{"formula": "wurtzite AlN with Sc on 33.3% of the cation sites", "case": "(0001) film at -1% biaxial strain, one quasi-random Al32Sc16N48 cell, uniform polarization reversal through the layered hexagonal structure", "xc": "HSE06 on r2SCAN+rVV10 geometries", "computed band gap (at the transition state) [eV]": 2.49}
{"formula": "antipolar o-ZrO2 (Pbca) containing 6.25% La and 3.12% Ti on a cation basis plus compensating V_O on 1.56% of the O sublattice", "case": "stress-free, one quasi-random Zr29La2TiO63 cell", "xc": "HSE06 on r2SCAN+rVV10 geometries", "remark": "not checked against measurements", "computed band gap (counting any defect levels) [eV]": 4.75}
{"formula": "h-BN-like Al0.67Sc0.33N with 6.25% Ge and 2.08% compensating vacancies on the cation sublattice, constrained to be planar", "case": "stress-free, one quasi-random Al28Sc16Ge3N48 cell", "xc": "HSE06 on r2SCAN+rVV10 geometries", "remark": "this method missed its lab check", "computed band gap (counting any defect levels) [eV]": 3.17}
{"formula": "polar o-HfO2 with 6.25% of the cations replaced by Er and 1.56% of the O sites left vacant as compensation", "case": "(111) film at 0% biaxial strain, one quasi-random Hf30Er2O63 cell", "xc": "PBEsol", "remark": "not checked against measurements; 4f levels left out", "computed band gap (counting any defect levels) [eV]": 3.41}
{"formula": "tetragonal (P42/nmc) ZrO2 with Sc on 12.5% of the cation sites and Nb on 12.5% of the cation sites", "case": "stress-free, one quasi-random Zr24Sc4Nb4O64 cell", "xc": "HSE06 on r2SCAN+rVV10 geometries", "remark": "not checked against measurements", "computed band gap (counting any defect levels) [eV]": 4.87}
{"formula": "perovskite CaTiO3 with 1 Sc for Ti and 1 F for O in 8 formula units", "case": "lowest arrangement found, stress-free, space group P1", "xc": "DD-PBE0 on r2SCAN+rVV10 geometries", "remark": "not checked against measurements", "computed band gap [eV]": 4.04}
{"formula": "polar orthorhombic (Pca21) Hf0.5Zr0.5O2 with Sc on 18.8% of the cation sites and compensating vacancies on 4.69% of the O sites", "case": "stress-free, one quasi-random Hf13Zr13Sc6O61 cell", "xc": "HSE06", "remark": "not checked against measurements; the polar phase is strongly distorted; a more distorted form of the stress-free polar phase is lower", "computed band gap (counting any defect levels) [eV]": 5.38}
{"formula": "polar orthorhombic (Pca21) HfO2 with Mg on 3.12% of the cation sites and compensating vacancies on 1.56% of the O sites", "case": "clamped to the polar phase's (001) plane at -3% biaxial strain, in its own lowest orientation, one quasi-random Hf31MgO63 cell", "xc": "HSE06 on r2SCAN+rVV10 geometries", "remark": "not checked against measurements", "computed band gap (counting any defect levels) [eV]": 5.38}
{"formula": "ZrO2:Sr (monoclinic P21/c, 6.25 cat.% Sr, compensating V_O at 3.12% of O sites, dopants sequentially filling adjacent cation planes ⊥ polar-phase c axis)", "case": "stress-free, Zr30Sr2O62 cell", "xc": "r²SCAN", "remark": "not checked against measurements", "computed band gap (counting any defect levels) [eV]": 4.18}
{"formula": "polar orthorhombic (Pca21) ZrO2 with Gd on 3.12% of the cation sites and Nb on 3.12% of the cation sites", "case": "stress-free, one quasi-random Zr30GdNbO64 cell, uniform polarization reversal with the polar and spacer layers swapping roles", "xc": "HSE06 on r2SCAN+rVV10 geometries", "remark": "the band's highest image may be no saddle; another path to the same state is lower; 4f levels left out", "computed band gap (at the transition state) [eV]": 5.19}
{"formula": "polar o-Hf0.5Zr0.5O2 with 12.5% of the cations replaced by Fe and 3.12% of the O sites left vacant as compensation", "case": "stress-free, one quasi-random Hf14Zr14Fe4O62 cell, uniform polarization reversal with the polar and spacer layers swapping roles", "xc": "HSE06 on r2SCAN+rVV10 geometries", "remark": "an electronic state is unsure", "computed band gap (at the transition state) [eV]": 3.85}
{"formula": "vacancy-compensated Cd-doped ZrO2 (monoclinic, P21/c) with 3.12% Cd on cation sites and 1.56% vacancies on O sites", "case": "stress-free, one quasi-random Zr31CdO63 cell", "xc": "r²SCAN", "remark": "not checked against measurements", "computed band gap (counting any defect levels) [eV]": 4.01}
{"formula": "wz-AlN:Sr,Sn with 4.17% Sr and 4.17% Sn as percentages of all cation sites", "case": "stress-free, one quasi-random Al44Sr2Sn2N48 cell", "xc": "HSE06 on r2SCAN+rVV10 geometries", "remark": "this method missed its lab check", "computed band gap (counting any defect levels) [eV]": 4.13}
{"formula": "vacancy-compensated Bi-doped ZrO2 (monoclinic, P21/c) with 12.5% Bi on cation sites and 3.12% vacancies on O sites", "case": "stress-free, one quasi-random Zr28Bi4O62 cell", "xc": "r²SCAN", "remark": "not checked against measurements; the monoclinic phase is strongly distorted", "computed band gap (counting any defect levels) [eV]": 2.93}
{"formula": "polar o-Hf0.5Zr0.5O2 with 18.8% of the cations replaced by Y and 4.69% of the O sites left vacant as compensation", "case": "stress-free, one quasi-random Hf13Zr13Y6O61 cell", "xc": "HSE06", "remark": "not checked against measurements; the polar phase is strongly distorted; a more distorted form of the stress-free polar phase is lower", "computed band gap (counting any defect levels) [eV]": 5.39}
{"formula": "HfO2 with the monoclinic P21/c structure and 18.8% cationic substitution by Sn", "case": "stress-free, one quasi-random Hf26Sn6O64 cell", "xc": "r2SCAN+rVV10", "remark": "not checked against measurements", "computed band gap (counting any defect levels) [eV]": 3.91}
{"formula": "perovskite cell of 8 CaTiO3 units with co-substitution of 4 Ca by La and 4 Ti by Al", "case": "one quasi-random cell, stress-free, space group P1", "xc": "DD-PBE0 on r2SCAN+rVV10 geometries", "remark": "not checked against measurements", "computed band gap [eV]": 4.19}
{"formula": "polar orthorhombic (Pca21) Hf0.5Zr0.5O2 with Y on 3.12% of the cation sites and Ta on 3.12% of the cation sites", "case": "stress-free, one quasi-random Hf15Zr15YTaO64 cell, uniform polarization reversal with oxygen crossing the cation planes, through Pbcm", "xc": "HSE06 on r2SCAN+rVV10 geometries", "computed band gap (at the transition state) [eV]": 5.33}
{"formula": "vacancy-compensated Lu-doped Hf0.5Zr0.5O2 (monoclinic, P21/c) with 6.25% Lu on cation sites and 1.56% vacancies on O sites", "case": "clamped to the polar phase's (001) plane at -2% biaxial strain, in its own lowest orientation, one quasi-random Hf15Zr15Lu2O63 cell", "xc": "PBEsol", "remark": "not checked against measurements", "computed band gap (counting any defect levels) [eV]": 3.50}
{"formula": "wurtzite GaN with Mg on 4.17% of the cation sites and Hf on 4.17% of the cation sites", "case": "stress-free, one quasi-random Ga44Mg2Hf2N48 cell, lowest unconstrained path found for polarization reversal in 48 formula units", "xc": "HSE06 on r2SCAN+rVV10 geometries", "computed band gap (at the transition state) [eV]": 3.00}
{"formula": "GaN (wurtzite), Sc content 58.3% of cation sites", "case": "stress-free, one quasi-random Sc28Ga20N48 cell", "xc": "HSE06 on r2SCAN+rVV10 geometries", "remark": "this method missed its lab check", "computed band gap (counting any defect levels) [eV]": 3.50}
{"formula": "Ca/Ta co-doped zinc-blende AlN (4.17% Ca and 2.08% Ta, as fractions of cation sites)", "case": "stress-free, one quasi-random Al45Ca2TaN48 cell", "xc": "HSE06 on r2SCAN+rVV10 geometries", "remark": "this method missed its lab check", "computed band gap (counting any defect levels) [eV]": 3.01}
{"formula": "wurtzite Al0.75Sc0.25N with Hf on 8.33% of the cation sites and C on 8.33% of the anion sites", "case": "stress-free, one quasi-random Al32Sc12Hf4C4N44 cell, lowest unconstrained path found for polarization reversal in 48 formula units", "xc": "HSE06 on r2SCAN+rVV10 geometries", "computed band gap (at the transition state) [eV]": 3.09}
{"formula": "polar o-Hf0.5Zr0.5O2 with 6.25% of the cations replaced by La and 1.56% of the O sites left vacant as compensation", "case": "(001) film at +1% biaxial strain, one quasi-random Hf15Zr15La2O63 cell", "xc": "HSE06 on r2SCAN+rVV10 geometries", "remark": "not checked against measurements", "computed band gap (counting any defect levels) [eV]": 4.96}
{"formula": "antipolar orthorhombic (Pbca) Hf0.5Zr0.5O2 doped with 6.25 cat.% Ga, charge-compensated by oxygen vacancies on 1.56% of the O sites", "case": "stress-free, one quasi-random Hf15Zr15Ga2O63 cell", "xc": "HSE06 on r2SCAN+rVV10 geometries", "remark": "not checked against measurements", "computed band gap (counting any defect levels) [eV]": 5.26}
{"formula": "rutile TiO2 with 5 Ge for Ti in 8 formula units", "case": "one quasi-random cell, stress-free, space group Immm", "xc": "HSE06 on r2SCAN+rVV10 geometries", "remark": "not checked against measurements", "computed band gap [eV]": 3.42}
{"formula": "ZrO2 (T phase, P42/nmc symmetry)", "case": "clamped to the polar phase's (011) plane at -2% biaxial strain, in its own lowest orientation", "xc": "r2SCAN+rVV10", "remark": "not checked against measurements", "computed band gap [eV]": 4.56}
{"formula": "wurtzite GaN with Sc on 41.7% of the cation sites, with the dopants confined to every second basal plane", "case": "stress-free, Ga28Sc20N48 cell", "xc": "HSE06 on r2SCAN+rVV10 geometries", "remark": "this method missed its lab check", "computed band gap (counting any defect levels) [eV]": 3.55}
{"formula": "wz-AlN:Zn,Ta with 33.3% Zn and 16.7% Ta as percentages of all cation sites", "case": "stress-free, one quasi-random Al24Zn16Ta8N48 cell, uniform polarization reversal through the layered hexagonal structure", "xc": "HSE06 on r2SCAN+rVV10 geometries", "computed band gap (at the transition state) [eV]": 2.29}
{"formula": "wurtzite GaN with Be on 16.7% of the cation sites and Sn on 16.7% of the cation sites", "case": "stress-free, one quasi-random Ga32Be8Sn8N48 cell, uniform polarization reversal through the layered hexagonal structure", "xc": "HSE06 on r2SCAN+rVV10 geometries", "computed band gap (at the transition state) [eV]": 1.55}
{"formula": "polar o-HfO2 with 3.12% of the cations replaced by Ba and 1.56% of the O sites left vacant as compensation", "case": "(001) film at -1% biaxial strain, one quasi-random Hf31BaO63 cell, uniform polarization reversal through the tetragonal structure", "xc": "HSE06 on r2SCAN+rVV10 geometries", "computed band gap (at the transition state) [eV]": 5.64}
{"formula": "(Ga, F)-codoped ZrO2 in the antipolar Pbca structure (12.5% cation and 6.25% anion substitution, respectively)", "case": "stress-free, one quasi-random Zr28Ga4O60F4 cell", "xc": "HSE06 on r2SCAN+rVV10 geometries", "remark": "not checked against measurements", "computed band gap (counting any defect levels) [eV]": 5.34}